Calculated properties

- CaAg3Ga2 (Cmmm): HSE06 E_f -0.26 eV atom⁻¹
- NbW₂HfSi₄ (Pm): MACE-MPA-0 (machine-learned potential) E_f -0.31 eV atom⁻¹
- Al₃CoLa₃Si₂ (P-62m): LAK E_f -0.53 eV atom⁻¹
- LiAlSe2 (P-4m2): HSE06 E_f -1.22 eV atom⁻¹
- TiRh2Cu (P4/mmm): vdW-DF3-opt1 E_f -0.57 eV atom⁻¹
- BiTi₃ (P6₃/mmc): PBEsol E_f -0.16 eV atom⁻¹
- NaPdO6Br (P312): SevenNet-0+D3(BJ) (machine-learned potential) E_f -0.28 eV atom⁻¹
- ordered NbSe₁.₅Te₀.₅ (P-6m2): LDA (remark: doubtful: it includes the strain energy of another functional's geometry) E_f -0.76 eV atom⁻¹
- In₄LiF₅ (I4/m): SCAN+rVV10 (remark: doubtful: it includes the strain energy of another functional's geometry) E_f -2.11 eV atom⁻¹
- LiPd2Cu9 (P-3m1): OFR2 E_f -0.07 eV atom⁻¹
- AlNiMo (P-6m2): RPA@r2SCAN (remark: doubtful: it includes the strain energy of another functional's geometry) E_f -0.07 eV atom⁻¹
- PdIn2 (I4/mcm): PET-MAD-S 1.6 (machine-learned potential) E_f -0.42 eV atom⁻¹
- Au3BiS4 (I-42m): PBEsol E_f 0.05 eV atom⁻¹
- AuK₄Br₂Cl (P2/m): PET-OMAD-S (machine-learned potential) E_f -1.41 eV atom⁻¹
- NbAg₃Se₄ (P-43m): LAK (remark: doubtful: it includes the strain energy of another functional's geometry) E_f -0.51 eV atom⁻¹
- ordered Cd₀.₅Hg₀.₅Sn₀.₅Ge₀.₅As₂ (I-4): PBEsol E_f 0.01 eV atom⁻¹
- Zr2WNi (P4/mmm): MS0 E_f -0.11 eV atom⁻¹
- TiNiSi4 (R-3m): HSE06 (remark: doubtful: it includes the strain energy of another functional's geometry) E_f -0.35 eV atom⁻¹
- WAlYSe₆ (P312): r2SCAN E_f -0.85 eV atom⁻¹
- CdCu₂SiO₃Se (Cm): r2SCAN E_f -1.22 eV atom⁻¹
- ordered HgGe₀.₅Sn₀.₅Bi₂ (I-4): r2SCAN E_f 0.16 eV atom⁻¹
- Ga₃Zr₄Si₅ (Cm): WC (remark: doubtful: it includes the strain energy of another functional's geometry) E_f -0.66 eV atom⁻¹
- TlCsSe (C2/m): PBEsol E_f -0.75 eV atom⁻¹
- V₂O (P-3m1): RPA@r2SCAN E_f -1.33 eV atom⁻¹ [experiment: V2O (phase not stated): formation enthalpy -456 kJ/mol]